With DFT (r2SCAN), we obtain for neutral As_{P} (site 3 of 4) in InGa3P2As2 (R3m) (48 atoms/cell) an average outward relaxation of the first-neighbor shell around the defect of 0.061 Å and a max. displacement of host atoms of 0.062 Å.
With DFT (r2SCAN), we obtain for neutral v_{Se} (4-fold site) in Tl2Cu2HfSe4 (C2/m) (27 atoms/cell) an average outward relaxation of the first-neighbor shell around the defect of -0.294 Å and a max. displacement of host atoms of 0.952 Å.
With hybrid DFT (HSE06), we obtain for neutral Ca_{Li} (site 2 of 2) in Li2CaPbCl6 (R3) (30 atoms/cell) an average outward relaxation of the first-neighbor shell around the defect of 0.068 Å and a max. displacement of host atoms of 0.968 Å.
With DFT-PBEsol, we obtain for neutral v_{S} (3-fold site) in BaScAuS3 (Cmcm) (36 atoms/cell) an average outward relaxation of the first-neighbor shell around the defect of -0.666 Å and a max. displacement of host atoms of 2.423 Å.
With DFT (r2SCAN), we obtain for neutral v_{Sc} (site 2 of 2) in Sc4Hf3ZrN8 (R-3m) (32 atoms/cell) an average outward relaxation of the first-neighbor shell around the defect of 0.109 Å and a max. displacement of host atoms of 0.113 Å.
With DFT (r2SCAN), we obtain for neutral v_{Y} in YBiO2F2 (P-4m2) (24 atoms/cell) an average outward relaxation of the first-neighbor shell around the defect of 0.281 Å and a max. displacement of host atoms of 0.500 Å.
With r²SCAN+D3(BJ), we obtain for neutral Hf_{Zr} in Hf2ZrS4Te2 (P3m1) (36 atoms/cell) an average outward relaxation of the first-neighbor shell around the defect of -0.035 Å and a max. displacement of host atoms of 0.035 Å.
Calculations on neutral As_{P} (site 3 of 3) in Al7P3As4 (P1) (28 atoms/cell) with DFT (r2SCAN) yield an average outward relaxation of the first-neighbor shell around the defect of 0.059 Å and a max. displacement of host atoms of 0.064 Å.
With DFT (r2SCAN), we obtain for neutral Ti_{Hf} in ordered Hf0.5Ti1.5C (P-3m1) (36 atoms/cell) an average outward relaxation of the first-neighbor shell around the defect of -0.034 Å and a max. displacement of host atoms of 0.034 Å.
Calculations on neutral Mg_{Cd} (site 2 of 2) in ordered Mg0.625Cd0.375S (P-4) (32 atoms/cell) with hybrid DFT (HSE06) yield an average outward relaxation of the first-neighbor shell around the defect of -0.083 Å and a max. displacement of host atoms of 0.086 Å.
With DFT (r2SCAN), we obtain for neutral v_{Na} in NaBa3SbO6 (R-3c) (44 atoms/cell) an average outward relaxation of the first-neighbor shell around the defect of 0.086 Å and a max. displacement of host atoms of 0.092 Å.
Calculations on neutral Ag_{Hf} in HfAg3S4 (P-43m) (32 atoms/cell) with DFT (r2SCAN) yield an average outward relaxation of the first-neighbor shell around the defect of 0.065 Å and a max. displacement of host atoms of 0.092 Å.
With DFT (r2SCAN), we obtain for neutral v_{Sr} (site 2 of 2) in ordered Ba0.25Sr0.75S (P4/mmm) (32 atoms/cell) an average outward relaxation of the first-neighbor shell around the defect of 0.172 Å and a max. displacement of host atoms of 0.320 Å.
Calculations on a neutral Al vacancy in Ca3ZnAl3Sn2 (P31m) (27-atom cell) with DFT-PBEsol yield an average outward relaxation of the first-neighbor shell around the defect of 0.036 Å and a max. displacement of host atoms of 0.142 Å.
With DFT (r2SCAN), we obtain for neutral Ge_{Sn} (next to 2 Ge and 2 Si) in SnGe2Si4 (Imm2) (28 atoms/cell) an average outward relaxation of the first-neighbor shell around the defect of -0.131 Å and a max. displacement of host atoms of 0.134 Å.
Calculations on neutral Sc_{In} (site 1 of 2) in YSc3In2N6 (P3m1) (48 atoms/cell) with DFT (r2SCAN) yield an average outward relaxation of the first-neighbor shell around the defect of -0.035 Å and a max. displacement of host atoms of 0.050 Å.